crystal & space group & case & theory & remark & result \\
\hline
hexagonal InNi3 & P6_3/mmc & uniaxial strain ∥ [0001]: -1.6% & DFT-PBEsol & - & density of electronic states g(E) within roughly 0.2 eV on either side of the Fermi level 1.083 states/eV per atom; spin polarization P close to the Fermi level -36.14 %; maximum site-projected spin moment 0.169 Bohr magnetons; E(ε) − E(0) 2.228 meV per atom; uniaxial stress (tension positive) -3.945 GPa \\
rhombohedral GaRuO3 & R-3 & lattice parameters set to RuAlO3 values & DFT (r2SCAN) & - & net magnetic moment μ 0.20 μB per atom \\
triclinic RbCsSb2O5 & P1 & - & MS-PBEl & doubtful & mh* (harmonic average over directions) 5.345 m0 \\
ScTi4In5 & P4/mmm & - & optB88-vdW & - & density of electronic states g(E) within roughly 0.2 eV on either side of the Fermi level 0.884 states/eV per atom; maximum site-projected spin moment 0.000 Bohr magnetons \\